r²SCAN+rVV10 predicts that Ga2MgSc2 (100) (space group P4/mbm, No. 127) (7.2 Å slab) has a work function of 3.74 eV. LDA gives a (110)-oriented film of tantalum (roughly 14 Å in thickness, outermost Ta sites occupied by W) a work function of 4.97 eV. Measurements on In (tetragonal, I4/mmm) find a work function of 4.12 eV. PBE+D3(BJ) gives body-centered tetragonal indium (001) (6.5 Å slab) a work function of 4.08 eV. PBE predicts that CCr2NNb2 (110) (space group P4mm, No. 99) (8.6 Å slab) (remark: doubtful) has a work function of 3.87 eV. rev-vdW-DF2 predicts that a two-dimensional (2D) nanosheet of CNb2S2 has a work function of 5.85 eV. Experimentally, NbN (phase not stated) has a work function of 3.92 eV. rev-vdW-DF2 gives the (11-20) surface of WC-type NbN (space group P-6m2) (8.8 Å film) a work function of 4.34 eV. PBE+rVV10L predicts that a two-dimensional (2D) nanosheet of α-silver(II) fluoride (layer count 2) has a work function of 6.96 eV. PBEsol gives the (010) surface of W2MoGeSi5 (space group Cm) (9.1 Å film) a work function of 4.42 eV. PBE gives Pb2Pd (101) (space group I4/mcm, No. 140) (11.3 Å slab) a work function of 3.98 eV. Experiment gives Au (phase not stated) a work function of 5.1 eV (measured in UHV). PBEsol gives 4H-gold (0001) (space group P63/mmc, No. 194) (7.2 Å slab) a work function of 5.40 eV. WC gives a two-dimensional (2D) nanosheet of ReS5SeW2 (remark: doubtful) a work function of 4.03 eV. PBEsol predicts that HfN3Zr2 (100) (space group C2/m, No. 12) (6.9 Å slab) has a work function of 2.51 eV.